At the DFT-HSE06 level, IrCo3CuAl3 (P4mm) (remark: doubtful: it includes the strain energy of another functional's geometry) shows a ΔE_f of -0.46 eV atom⁻¹. At the DFT-r2SCAN level, Lu2AlNbO7 (Cm) shows a ΔE_f of -3.48 eV atom⁻¹. According to RPA@r²SCAN, the Ta-W-Ru compound TaW2Ru (Fm-3m, cubic) has a ΔE_f of 0.12 eV atom⁻¹. At the MACE-MPA-0 (machine-learned potential) level, MnCo2Ni9 (I4/mmm) (I4/mmm order with 67% unlike pairs) shows a ΔE_f of -0.03 eV atom⁻¹.